First-principles data

According to DFT (PBEsol), Li2HCl (R-3m) has a mh* (harmonic average over directions) of 0.739 m₀.